Formula	Space group	Case	Functional	Result	observed
TaNb5Sb6	#8	silicon substitutional on antimony (site 1 of 6), 8.33% Si	r²SCAN	a 12.77 Å; lattice constant b 3.688 Å; c-axis lattice parameter 11.11 Å; ⟨d_NN⟩ (dopant site, 6-fold coordination) 2.647 Å; per-atom volume change ΔV/V_0 -1.712 %	-
MgFeF4	#65	-	GGA-PBEsol	a 6.693 Å; lattice constant b 6.841 Å; c-axis lattice parameter 3.026 Å; ρ 3.743 g/cm³; mean distance to the closest neighbouring atom 1.998 Å; shortest interatomic distance 1.984 Å	-
LiScTe4	#14	-	GGA-PBEsol	a 6.922 Å; lattice constant b 6.970 Å; c-axis lattice parameter 6.957 Å; ρ 5.564 g/cm³; mean distance to the closest neighbouring atom 2.818 Å; ∠(a, c) of the conventional cell 90.38 degrees	-
MoGeSi	#31	aluminum substitutional on germanium (10-fold site), 25% Al	GGA-PBE	a 3.376 Å; lattice constant b 6.252 Å; c-axis lattice parameter 8.596 Å; ⟨d_NN⟩ (dopant site, 10-fold coordination) 2.749 Å; per-atom volume change ΔV/V_0 -0.119 %	-
ThCr2Si2	#139	zirconium substitutional on thorium, 1 in 5	GGA-PBEsol	a 3.951 Å; c-axis lattice parameter 10.43 Å; ⟨d_NN⟩ (dopant site, 16-fold coordination) 3.141 Å; per-atom volume change ΔV/V_0 -2.956 %	-
TiSn2Se6	#148	-	PBE+D3(BJ)	a 6.586 Å; c-axis lattice parameter 17.23 Å	-
half-Heusler titanium cobalt antimonide	-	tin substitutional on antimony, 1 in 8	GGA-PBEsol	a 5.824 Å; ⟨d_NN⟩ (dopant site, 4-fold coordination) 2.546 Å; per-atom volume change ΔV/V_0 0.349 %	-
scandium monosulphide	#71	-	GGA-PBE	a 3.691 Å; lattice constant b 3.695 Å; c-axis lattice parameter 5.218 Å; ρ 3.593 g/cm³; mean distance to the closest neighbouring atom 2.609 Å; average distance between S and its 6 nearest neighbours 2.611 Å	ScS (Fm-3m): density = 3.59 g/cm³ (pycnometry)
Sn3CGe2	#156	-	GGA-PBE	a 4.127 Å; c-axis lattice parameter 10.29 Å	-
GeSi3C3Sn	#156	-	GGA-PBE	a 3.378 Å; c-axis lattice parameter 11.58 Å	-
SnZrS2Se2	-	two-dimensional crystal	GGA-PBEsol	a 3.687 Å; lattice constant b 6.545 Å; mean distance to the closest neighbouring atom 2.605 Å; thickness t measured between outermost atomic centres 3.226 Å; average distance between Zr and its 6 nearest neighbours 2.612 Å	-
beta-quartz silicon(IV) oxide	-	-	GGA-PBEsol	a 5.083 Å; c-axis lattice parameter 5.563 Å; ρ 2.404 g/cm³; mean distance to the closest neighbouring atom 1.617 Å; average distance between Si and its 4 nearest neighbours 1.617 Å	a = 5, c = 5.46 Å (high-temperature quartz, high-temperature phase, above 573 C), density = 2.533 g/cm³ (high quartz (hexagonal, called α in source), high-temperature form)
HgZn5S4Se2	#8	-	r²SCAN	a 20.52 Å; lattice constant b 3.904 Å; c-axis lattice parameter 6.457 Å; ρ 5.225 g/cm³; mean distance to the closest neighbouring atom 2.375 Å; ∠(a, c) of the conventional cell 90.40 degrees	-
Cd3HgSe2Te2	#25	under -1% of biaxial strain in the (001) plane ({001} on the underlying tetragonal axes)	LDA	a 4.380 Å; lattice constant b 4.383 Å; c-axis lattice parameter 12.56 Å	-
W3Mo2Si10	#12	-	r²SCAN	a 19.77 Å; lattice constant b 4.540 Å; c-axis lattice parameter 4.517 Å	-
BaSr2Ti3O9	#164	-	r²SCAN	a 5.577 Å; c-axis lattice parameter 6.824 Å	-
Sn4S5Se3	#6	bismuth substitutional on selenium (site 3 of 3), 1 in 6	PBE+D3(BJ)	a 6.460 Å; lattice constant b 3.730 Å; c-axis lattice parameter 11.89 Å; ⟨d_NN⟩ (dopant site, 3-fold coordination) 3.103 Å; per-atom volume change ΔV/V_0 0.354 %	-
WVC2	#25	boron substitutional on carbon (next to 4 V and 2 W), 6.25% B	r²SCAN	a 2.779 Å; lattice constant b 2.874 Å; c-axis lattice parameter 4.983 Å; ⟨d_NN⟩ (dopant site, 6-fold coordination) 2.203 Å; per-atom volume change ΔV/V_0 0.632 %	-
willemite-II Si3N4	I-43d	Ga substituting for Si, 1 in 12	LDA	a 6.469 Å; ⟨d_NN⟩ (dopant site, 4-fold coordination) 1.887 Å; per-atom volume change ΔV/V_0 1.995 %	-
RuIrCu6Al8	#65	-	GGA-PBE	a 6.012 Å; lattice constant b 23.03 Å; c-axis lattice parameter 3.111 Å	-
AlBN2	#160	-	GGA-PBEsol	a 2.847 Å; c-axis lattice parameter 14.01 Å; ρ 3.333 g/cm³; mean distance to the closest neighbouring atom 1.642 Å; average distance between Al and its 4 nearest neighbours 1.824 Å	-
Ta2O5	Pbam	Ti substituting for Ta, 1 in 8	GGA-PBEsol	a 5.823 Å; lattice constant b 12.00 Å; c-axis lattice parameter 3.622 Å; ⟨d_NN⟩ (dopant site, 5-fold coordination) 1.888 Å; per-atom volume change ΔV/V_0 3.964 %	-
KLiTa2O6	#146	tungsten substitutional on tantalum (site 2 of 2), 1 in 8	GGA-PBE	a 5.619 Å; c-axis lattice parameter 14.02 Å; ⟨d_NN⟩ (dopant site, 6-fold coordination) 1.967 Å; per-atom volume change ΔV/V_0 -0.999 %	-
Sb2STe2	#160	-	PBE+D3(BJ)	a 4.144 Å; c-axis lattice parameter 28.68 Å	-